Within HSE06 on r2SCAN geometries, a Ga atom (with a share of the trapped electrons; neighbours O at 1.90, 1.90 and 1.92 Å; nearest metal Zn at 2.34 Å; 1.37 Å from the defect) at an O vacancy (charge 0; the missing O was bonded to 2 Ga and 1 Zn; nearest metals Ga at 1.4 Å, Zn at 1.9 Å, Ga at 2.0 Å, Ga at 3.3 Å and Ga at 3.4 Å) in amorphous Ga-Zn oxide (Ga:Zn = 1:1) (remark: such values missed their lab check; a learned potential made the glass) is found to have a quadrupole interaction constant C_Q of the ⁷¹Ga nucleus of -18.4 MHz and an asymmetry parameter η of the electric field gradient tensor of 0.66.

A Ga atom (bonded to 4 O at 1.79 to 1.91 Å) (the higher in coupling of 2 such) in amorphous oxide of In and Ga in the atomic ratio 1:5 (defect-free, melt-quenched sample 4) was studied in LAK on r2SCAN geometries (remark: such values missed their lab check; a learned potential made the glass), where its quadrupole interaction constant C_Q of the ⁷¹Ga nucleus equals 28.0 MHz.

A Ga atom (bonded to 5 O; 2.93 Å from the defect) at interstitial H (charge -1; as H on metal; nearest metals In at 1.8 Å, Ga at 2.5 Å, Ga at 2.8 Å, Ga at 2.9 Å and Ga at 3.0 Å) in amorphous oxide of In and Ga in the atomic ratio 2:1 was studied in r2SCAN meta-GGA (remark: such values missed their lab check; a learned potential made the glass; usually not the lowest form at this charge; includes a lasting rearrangement of the glass), where its quadrupole interaction constant C_Q of the ⁷¹Ga nucleus equals 24.0 MHz and its asymmetry parameter η of the electric field gradient tensor equals 0.83.

A Ga atom (bonded to 4 O; 3.58 Å from the defect) at an O vacancy (charge +2; the missing O was bonded to 3 Ga; nearest metals Ga at 2.1 Å, Ga at 2.2 Å, Ga at 3.0 Å, Ga at 3.1 Å and Ga at 3.3 Å) in Ga₂O₃ in the amorphous phase was studied in r2SCAN meta-GGA (remark: such values missed their lab check; a learned potential made the glass), where its quadrupole interaction constant C_Q of the ⁷¹Ga nucleus equals 19.8 MHz and its asymmetry parameter η of the electric field gradient tensor equals 0.56.